{"compound": "intermetallic Co₃NiCu₈", "space_group": "P3̄m1, No. 164", "method": "r2SCAN", "remark": "without LO-TO splitting", "highest optical phonon frequency at Γ [cm-1]": 274}